{"compound": "Co2NiPt", "space_group": "Ama2", "method": "r2SCAN", "energy of formation [eV/atom]": -0.10}
{"compound": "Ni3Pd5Cu4", "space_group": "P4/mmm, No. 123", "method": "r2SCAN", "bulk modulus [GPa]": 182}